First-principles data

Q: What does DD-RSH-CAM give for a Sb_Sc center in ScAl₇N₈ (Cm) (ordered alloy)?
A: The ε(2+/0) − E_v is 4.07 eV and the E_c − ε(2+/0) is 1.94 eV.

Q: What does rev-vdW-DF2 give for S-substitutional H in freestanding ML 1T-ZrS₂ (remark: a shallow level, mostly set by the cell's size; depends on the cell's size; such values missed their lab check)?
A: The ε(+/0) − E_v is 0.95 eV, the E_c − ε(+/0) is 0.19 eV and the ε(+1/0) − E_vac is -5.65 eV.

Task: estimate the HSE result for interstitial O inside the layer in free-standing monolayer 2H-WSe2 (remark: such values missed their lab check).
Answer: ε(0/−) − E_v 2.33 eV, E_c − ε(0/−) -0.25 eV and ε(0/-1) − E_vac -3.15 eV

Task: estimate the r²SCAN result for a C_O center in polar orthorhombic HfO₂ (Pca2₁) (lowest formation energy configuration for each q) (remark: not checked against measurements).
Answer: ε(+/−) − E_v 2.22 eV, pressure coefficient of ε(+1/-1) − E_V 5 meV/GPa and rate of change with pressure of E_C − E_T for the (+1/-1) level 6 meV/GPa

Q: What does r2SCAN with HSE06 band edges give for an Oᵢ center in alpha-CaF₂ (remark: a lower state may be missing; the guest may have taken a host atom's site; the host's gap may be too narrow)?
A: The ε(0/−) − E_v is 3.75 eV, the E_c − ε(0/−) is 5.69 eV, the ε(−/2−) − E_v is 5.06 eV and the E_c − ε(−/2−) is 4.38 eV.

Task: estimate the HSE result for S on O's site in rutile GeO2 (P42/mnm) (remark: the host's gap may be too narrow).
Answer: ε(2+/+) − E_v 1.01 eV, E_c − ε(2+/+) 2.80 eV, ε(+/0) − E_v 1.30 eV and E_c − ε(+/0) 2.50 eV

Q: What does rev-vdW-DF2 give for Bi_Mo in free-standing monolayer 2H-MoS₂ (remark: such values missed their lab check)?
A: The ε(−/2−) − E_v is 2.21 eV, the E_c − ε(−/2−) is -0.48 eV and the ε(-1/-2) − E_vac is -3.95 eV.

Task: estimate the DD-RSH-CAM result for Mg on Al's site in α-Al2O3 (R-3c) (remark: a lower state may be missing; the host's gap may be too wide; this method missed its lab check).
Answer: ε(0/−) − E_v 2.12 eV and E_c − ε(0/−) 7.86 eV
As measured, Al2O3 (sapphire, R-3c) has a defect level above the valence band of 0.7 eV (single crystal, for Mg, 220 to 300 K, acceptor, thermal energy to free trapped hole, compensated crystals after UV excitation, thermal recombination kinetics).

Task: estimate the HSE result for an adatom of Si on free-standing monolayer 2H-MoTe2 (remark: the defect holds the carrier little better than the perfect sheet does; the same atoms are lower as another defect; such values missed their lab check).
Answer: ε(−/2−) − E_v 1.85 eV, E_c − ε(−/2−) -0.28 eV and ε(-1/-2) − E_vac -3.37 eV

Q: What does HSE give for F on Se's site in Ge4Se3S (P-1) (an ordered alloy, on the 2i site with 3 Ge neighbours at a mean 2.57 Å) (remark: this method missed its lab check)?
A: The ε(+/−) − E_v is 0.95 eV and the E_c − ε(+/−) is 0.53 eV.

Task: estimate the r2SCAN+rVV10 with HSE06 band edges result for Ga on Sb's site in rhombohedral Sb2Te3 (R-3m) (remark: an unsure finite-size correction; spin-orbit coupling matters here, and is left out; a charge may not be stable; this method missed its lab check).
Answer: ε(0/−) − E_v 0.14 eV, E_c − ε(0/−) 0.29 eV, ε(−/2−) − E_v 0.19 eV and E_c − ε(−/2−) 0.24 eV

Task: estimate the DD-RSH-CAM result for a P_Mo center in 2H-MoSe₂ (P6₃/mmc) (remark: a charge may not be stable; this method missed its lab check).
Answer: ε(+/0) − E_v 0.03 eV, E_c − ε(+/0) 1.35 eV, ε(0/−) − E_v 0.47 eV and E_c − ε(0/−) 0.91 eV